Q: What does r2SCAN+rVV10 give for polar orthorhombic (Pca2_1) Hf0.5Zr0.5O2, Ca on 3.12% of cation sites, compensating O vacancies on 1.56% of O sites, uncompensated O vacancies on 1.56% of O sites (zero external stress, one Zr16Hf15CaO62 SQS supercell, one domain, index 1 for the long axis and 3 for the polar axis, pointing along P relative to fluorite) (remark: not checked against measurements)?
A: The elastic constant C44 is 84 GPa, the elastic constant C55 is 83 GPa and the elastic constant C66 is 119 GPa.